1. K<sub>2</sub>Ca<sub>2</sub>SbBi (space group P4mm, #99), substitutional arsenic impurity at the bismuth site (As<sub>Bi</sub>), 1 in every 4 substituted: r²SCAN theoretical maximum gap around the Fermi energy 1.736 eV, theoretical HOMO-LUMO gap 1.736 eV